First-principles data

At the r2SCAN+rVV10 shifted to the HSE06 gap level, Li2TlAlTe4 (I-4) shows a static refractive index n(0) of 2.71, an ε∞ of 7.34, an optical constant n at 589 nm of 3.67, an optical anisotropy Δn in the long-wavelength limit of 0.020, a birefringence at a wavelength of 589 nm of 0.218 and a photon energy at which the direct absorption coefficient reaches 1 μm⁻¹ of 2.00 eV.
According to DFT-HSE06, FeZrBr7 (Pc) has a max abs(m) in Fe atomic spheres of 3.88 Bohr magnetons and a max abs(m) in Br atomic spheres of 0.20 Bohr magnetons.
According to r2SCAN+rVV10, orthorhombic ordered K0.6Na0.4I (Immm, #71) has an average electron effective mass of 0.32 m_0.
According to DFT-r2SCAN, BaCa2LaRu (P4/mmm) has an interband imaginary permittivity ε″ at 3 eV of 6.4 and an interband imaginary permittivity ε″ at 5 eV of 3.0.
According to DFT-HSE06, Rb2UTe2Se (C2/m) has a calculated energy band gap of 1.99 eV.
At the r2SCAN+U level, LiNbO3-type nickel titanate shows an average electron effective mass of 3.50 m_0.
According to DFT-r2SCAN, Sc3Co2RuSn3 (P-62m) has a bulk modulus of 107 GPa.
According to r2SCAN+rVV10, orthorhombic Sr2SnSbSe5 (Cmc21, #36) has a zz component of the Sn electric-field-gradient tensor in its principal axis system of -8.90 ×10²¹ V/m², an EFG asymmetry parameter η at the Sn site of 0.71, a zz component of the Sb electric-field-gradient tensor in its principal axis system of 14.0 ×10²¹ V/m², an EFG asymmetry parameter η at the Sb site of 0.49, an absolute value of the nuclear quadrupole coupling constant of antimony of 184 MHz and a highest Sb NQR frequency of 52.9 MHz.
At the r2SCAN shifted to the HSE06 gap level, orthorhombic YAgSnSe3 (Cmcm, #63) shows a n (E ∥ a, λ = 589 nm) of 4.09, a refractive index along the b axis at 589 nm of 3.97 and a RI at 589 nm (along c) of 3.72.
At the DFT-r2SCAN level, tetragonal aluminum (I4/mmm, #139) shows a per-atom electron population of the occupied Al(3p) states of 2.0 and a centroid of the occupied Al 3p PDOS (EF = 0) of -4.45 eV.
According to DFT-r2SCAN, cubic Rb2AsF6 (Fm-3m, #225) has an energy above the convex hull of 102 meV/atom, an E_coh of 3.66 eV per atom and a volumetric mass density of 3.76 g/cm^3.
According to DFT-r2SCAN, tetragonal Y2IrAuC (P4/mmm, #123) has an interband imaginary permittivity ε″ at 0.5 eV of 41, an interband imaginary permittivity ε″ at 0.75 eV of 29, an interband imaginary permittivity ε″ at 1 eV of 19, an interband imaginary permittivity ε″ at 1.25 eV of 15, an interband imaginary permittivity ε″ at 1.5 eV of 13 and an interband imaginary permittivity ε″ at 2 eV of 16.
According to r2SCAN+rVV10, C16H12BrFO2S (P-1) has a per-atom electron population of the occupied S(3p) states of 2.7, a VBM-referenced center of mass of the occupied S 3p partial DOS of -5.04 eV, a per-atom electron population of the occupied Br(4p) states of 5.0, a VBM-referenced center of mass of the occupied Br 4p partial DOS of -2.61 eV, a per-atom electron population of the occupied F(2p) states of 5.2 and a VBM-referenced center of mass of the occupied F 2p partial DOS of -5.83 eV.
According to DFT-r2SCAN, orthorhombic KAgY2F8 (Pmmm, #47) has an effective electron mass in the b direction of 0.64 m_0, an electron m* (∥ a) of 0.73 m_0 and a me*[001] of 0.96 m_0.
According to DFT-r2SCAN, orthorhombic RhPd3Si2 (Pmc21, #26) has a dNN(Pd–Si) of 2.35 Å and a dNN(Rh–Si) of 2.42 Å.
At the DFT-r2SCAN level, tetragonal Y2MgAu4In (P4/mmm, #123) shows an interband imaginary permittivity ε″ at 3 eV of 6.9 and an interband imaginary permittivity ε″ at 5 eV of 6.5.
At the DFT-r2SCAN level, tetragonal NbVAl6 (P4/mmm, #123) shows an E_form of -0.40 eV per atom.
According to r2SCAN+SOC, Rb3Sr2PaTe6 (C2/m) has a hole-band spin splitting of 0.00 meV, a linear spin-splitting coefficient for holes of 0.00 eV Å, a SOC-induced conduction-band spin splitting of 0.00 meV and a spin-splitting parameter α of the conduction band of 0.00 eV Å.
At the r2SCAN+rVV10 level, AuHI (Fmmm) shows an energy above the convex hull of 24 meV/atom, an E_coh of 2.53 eV per atom, a volumetric mass density of 7.77 g/cm^3 and a formation energy per atom including spin-orbit coupling of 0.008 eV per atom.
According to DFT-r2SCAN, orthorhombic Sc3As2Se (Immm, #71) has an elastic stiffness C44 of 50.1 GPa, an elastic stiffness C55 of 85.7 GPa and an elastic stiffness C66 of 50.2 GPa.
At the DFT-r2SCAN level, hexagonal LaAu2Ga (P63/mmc, #194) shows a width of the hyperbolic region of 0.00 eV and an average interband contribution to Im(ε) in the 800–2500 nm range of 31.
At the r2SCAN+rVV10 level, cubic CuAl5Te8 (F-43m, #216) shows a VBM-referenced center of mass of the occupied Te 5p partial DOS of -2.77 eV.
According to r2SCAN+rVV10, rhombohedral Tl2RhCl6 (R-3, #148) has a magnitude of the Rh spin magnetic moment with spin-orbit coupling of 0.31 Bohr magnetons and a total spin magnetic moment with spin-orbit coupling of 0.79 μB per formula unit.
According to r2SCAN+U, tetragonal Li3UO4 (I4/mmm, #139) has a largest spin magnetic moment in an atom-centered sphere of 0.84 Bohr magnetons.
At the r2SCAN shifted to the HSE06 gap level, cubic PuSb4O12 (Im-3, #204) shows a photon energy at which the direct absorption coefficient reaches 10 μm⁻¹ of 4.15 eV, an α at 589 nm (direct transitions only) of 0.00 per μm and a photovoltaic efficiency limit of a 0.5 μm film from direct optical transitions of 0.3 %.
According to DFT-r2SCAN, rhombohedral ordered In0.5Ga0.5F3 (R-3, #148) has an elastic stiffness C11 of 63.4 GPa, an elastic stiffness C12 of -13.3 GPa, an elastic stiffness C13 of 29.5 GPa, an elastic stiffness C33 of 101 GPa, an elastic stiffness C44 of 55.6 GPa and an elastic stiffness C14 of -25.7 GPa.
According to DFT-r2SCAN, Fr3OsF7 (P4/mbm) has an energy above the convex hull of 0.0 meV/atom, a volumetric mass density of 6.85 g/cm^3 and a formation energy per atom including spin-orbit coupling of -2.555 eV per atom.
According to DFT-HSE06, Sr4GeN4 (P21/c) has a calculated energy band gap of 1.82 eV.
At the DFT-HSE06 level, orthorhombic Sr3LaMn2O8 (Amm2, #38) shows a calculated energy gap for one spin direction of 4.30 eV.
According to r2SCAN+rVV10, cubic Y2SnSe4 (Fd-3m, #227) has a DOS effective mass md* of the conduction band of 1.7 m_0, a conduction-band effective DOS at 300 K of 5.4e+19 per cm³, an energy separation between the two lowest conduction bands of 0.00 eV, a hole mass of 0.62 m_0, a density-of-states mass md* for holes of 4.5 m_0 and a VB effective density of states at 300 K of 2.4e+20 per cm³.
According to DFT-r2SCAN, Hf2MoRu (P4/mmm) has a DOS at EF of 0.91 per eV per atom.
At the r2SCAN+U level, monoclinic AgPbPuO5 (C2/c, #15) shows an atomic volume of 16.9 Å^3/atom.